Compound, Space group, Functional, Theoretical band gap [eV]
Cu3Pt4Fe, #123, r²SCAN, 0.0